Simulation summary

With BLYP, we obtain for FeCo2Rh [Pnma] (remark: doubtful: it includes the strain energy of another functional's geometry) a relative energy E_rel (reference: I-4m2 structure) of 17.45 meV per atom.